Calculated properties

Compound & Case & Theory & Remark & Thermodynamic charge-state transition energy (0/-1) measured from the valence band top of amorphous InGaZn4O7 [eV] & Depth of the (0/-1) defect level below the conduction band edge of amorphous InGaZn4O7 [eV] & Thermodynamic charge-state transition energy (0/-1) measured from the valence band top of amorphous HfO2 [eV] & Depth of the (0/-1) defect level below the conduction band edge of amorphous HfO2 [eV] \\
\hline
N_O near the a-HfO2/a-InGaZn4O7 interface & 6.5 Å from interface 2 in a-InGaZn4O7, coordinated by 1 Ga, 1 In and 2 Zn & DFT-HSE06 & one site in one model; a metastable level; this method missed its lab check & 1.42 & 1.05 & 1.45 & 4.10 \\